Compound  Space group  System  Method  Remark  Result
bare NiSi(010), in the setting Pnma, whose b is the shortest axis  -  B atom (bonded to 3 Cl, and to Si of the surface) of intact adsorbed BCl3, coverage 0.89 per nm²  r2SCAN ΔSCF on r2SCAN+rVV10 geometries  not checked against measurements; the thin slab distorts; the surface is metastable, as it has a lower form; at best metastable, as a reacted form is lower  shift in B 1s core ionisation energy (binding energy plus adsorbate-free surface work function) relative to boron attached to 3 Cl in BCl3 gas -3.98 eV; initial-state component of the B 1s XPS chemical shift with respect to B coordinated by 3 Cl in gaseous BCl3, after addition of the adsorbate-free substrate's work function -1.05 eV; screening contribution to the B 1s binding energy shift with respect to B bound to 3 Cl in gaseous BCl3, with the work function of the adsorbate-free surface added -2.93 eV
clean α-Al2O3(0001) slab  -  B atom (bonded to 3 Cl, and to O of the surface) of intact adsorbed BCl3, 0.73 nm⁻² coverage  HSE06 ΔSCF on r2SCAN+rVV10 geometries  not checked against measurements; at best metastable, as a reacted form is lower; a bond of the surface opens  EB(B 1s) − EB(B 1s of B bonded to 3 Cl in gas-phase BCl3) -0.81 eV
4H-CSi  P6_3mc  B-for-C substitution, 4H polytype, charge -1, on the C site with 4 Si at 1.89 Å, atom: B with 4 Si at 1.91 Å, part of the defect  PBEsol ΔSCF on r2SCAN geometries  such values missed their lab check, which had only other elements  B 1s binding energy minus that of boron substituting for silicon in charge state -1 -3.67 eV
low-cristobalite SiO2 (101) facet carrying trimethylsilyloxy groups at 2.4/nm² and OH at 2.4/nm²  -  B atom (bonded to 3 F, and to O of the surface) of intact adsorbed BF3, 0.61 nm⁻² coverage  HSE06 ΔSCF on r2SCAN+rVV10 geometries  not checked against measurements; one of several forms of this termination  EB(B 1s) − EB(B 1s of B bonded to 3 F in gas-phase BF3) -2.93 eV
zinc-blende BN  -  interstitial H atom next to an interstitial H atom, charge 0, atom: B with 2 H at 1.09 to 1.44 Å and 3 N at 1.54 Å, 1.1 Å from the defect  PBEsol ΔSCF on r2SCAN geometries  such values missed their lab check, which had only other elements  binding-energy shift of the B 1s photoemission peak from its position in the defect-free material -1.42 eV
Si(100)-(2×1), with one H on each dimer atom  -  B atom (in BCl2; bonded to 2 Cl, and to Si of the surface) of the adsorbed product of the step Si-H* + BCl3 → Si-BCl2* + HCl, coverage 0.85 per nm²  PBEsol ΔSCF on r2SCAN+rVV10 geometries  not checked against measurements; the product may have lower forms; less sure, as electrons probably drifted into a level that the hole pulls down  EB(B 1s) − EB(B 1s of B bonded to 3 Cl in gas-phase BCl3) -4.02 eV